Computed values

* trigonal Mn3FeBi4 (space group P-3m1): r2SCAN volume per atom 23.7 Å^3/atom
* monoclinic NaSc2Te4 (space group P2/m): PBEsol room-temperature resistivity 55.7 μΩ cm